Calculations on an atomically thin sheet of Co2NiTe6 (P-31m) (1-layer slab) with LDA yield a work function Φ of 5.02 eV.
Calculations on the (110) face of Rh3CoGa4 (P4/mmm) (t_film = 6.3 Å) with GGA-PBEsol yield a work function Φ of 4.89 eV.
With rVV10, we obtain for an antimony substitutional on molybdenum (site 2 of 2) in WTiMo2S8 (Pmm2) (1 in every 4 substituted) a substitutional energy of 3.88 eV.
With LDA, we obtain for a neutral oxygen-site vacancy in SnGeSiO6 (P312) (27-site supercell) a calculated largest energy gap near the Fermi level of 1.541 eV and a calculated energy separation between the highest filled and lowest empty states of 1.541 eV.
With TM, we obtain for Se substituting for O (site 1 of 2) in MoO2 (R3m) (1 in 24) (remark: doubtful: it includes the strain energy of another functional's geometry) a substitutional energy of 2.37 eV.
Calculations on In substituting for Ga in Ba4SrGaAl5 (P-6m2) (1 in 4) with HSE06 yield a substitutional energy of -0.46 eV.
With r²SCAN, we obtain for a ruthenium substitutional on magnesium in geikielite (magnesium titanium trioxide) (R-3) (1 in every 8 substituted) an a of 5.063 Å, a cell length c of 13.85 Å, a mean dopant–neighbour distance over the 6 closest atoms of 2.093 Å and a ΔV_atom/V_atom of 0.153 %.
Calculations on the (11-20) face of CaAg2Se2 (P-3m1) (t_film = 6.4 Å) with r2SCAN+D4 yield an E_vac − E_CBM of 3.57 eV.
Calculations on the (110) face of Co4Pt5Zn (P4/mmm) (t_film = 3.8 Å) with WC yield a work function Φ of 5.04 eV.
Calculations on MoPbO4 (I41md) with SCAN+rVV10 (remark: doubtful: it includes the strain energy of another functional's geometry) yield a ΔH_mix relative to PbO2 (P42/mnm) and MoO2 (P42/mnm) of -184.0 meV/atom.
With PBEsol+D3(BJ), we obtain for the (11-20) surface of NaLiBe2P2 (P-3m1) (3.6 Å film) a valence band maximum below the vacuum level of 4.20 eV.
With HSE06, we obtain for Nb substituting for In in delafossite CuInO2 (R-3m) (1 in 7) (remark: doubtful: the moment doesn't fit the electron count, so bands are partly filled on this k-mesh) a calculated largest energy gap near the Fermi level of 1.062 eV, a calculated energy separation between the highest filled and lowest empty states of 0.000 eV, a total spin moment ms of the cell of 1.5 Bohr magnetons and a highest spin magnetic moment among all atomic sites of 0.871 Bohr magnetons.
With GGA-PBEsol, we obtain for YZn3N3 (P63/mmc) a B0 of 157 GPa.
With PBEsol+DMFT, we obtain for Ni substituting for Ag in AgInSe2 (R-3m) (1 in 7) a largest paramagnetic-state d-shell local moment at long times of 0.843 Bohr magnetons and a largest unscreened (instantaneous) d-shell local moment of 1.010 Bohr magnetons.
With HSE06, we obtain for La3AgO6 (P2/m) a calculated direct gap Eg,dir of 2.700 eV.
With HISS, we obtain for the (110) face of ZnPo (zinc polonide) (F-43m) (t_film = 6.7 Å) a valence band maximum below the vacuum level of 5.45 eV.
Calculations on a neutral phosphorus-site vacancy in SrCoZnP (P4/nmm) (32-site supercell) with HSE06 yield a density of states within about 0.4 eV of the Fermi energy of 0.364 states/eV per atom, a near-EF spin polarization of 13.74 % and a highest spin magnetic moment among all atomic sites of 1.516 Bohr magnetons.
Calculations on PdAuAg (C2) with EAM (force field) yield a lowest optical-branch frequency at the BZ center (negative for an imaginary mode) of 66.64 cm⁻¹.
Calculations on the (100) face of LaNiCuSi2 (P4/nmm) (t_film = 4.1 Å) with HSE06 yield a calculated bandgap of 0.00 eV.
Calculations on the (110) surface of PtSbSe (Pmn21) (9.6 Å film) with HSE06 yield a calculated bandgap of 0.00 eV.
Calculations on the (001) face of Sc3InN4 (Pmmn) (t_film = 12.7 Å) with LDA (remark: doubtful: it includes the strain energy of another functional's geometry) yield a specific surface energy of 2.06 J/m^2.
With HSE06, we obtain for the (010) face of Sc4STe5 (C2/m) (t_film = 7.8 Å) a calculated bandgap of 0.80 eV.
Calculations on the (110) face of CaMgLa2 (P4mm) (t_film = 5.2 Å) with GGA-PBEsol yield a work function Φ of 2.87 eV.
With PET-OMat-S (machine-learned potential), we obtain for MnRh6Cd5 (Cmmm) a Hill shear modulus of 47.15 GPa, a Hill Young's modulus EH of 126.8 GPa, a highest Gamma-point phonon wavenumber of the calculated cell of 218.0 cm⁻¹, a Voigt-Reuss-Hill Poisson ratio ν_VRH of 0.345, a polycrystalline longitudinal sound velocity of 4.364 km s⁻¹ and a polycrystalline shear wave velocity of 2.125 km s⁻¹.